{"formula": "Sn5Pd2Mg4", "sg": "P2/m, no. 10", "xc": "r2SCAN", "interband contribution to ε2 at 0.5 eV": 127, "interband contribution to ε2 at 0.75 eV": 90, "interband contribution to ε2 at 1 eV": 62, "interband contribution to ε2 at 1.25 eV": 42, "interband contribution to ε2 at 1.5 eV": 31, "interband contribution to ε2 at 2 eV": 22}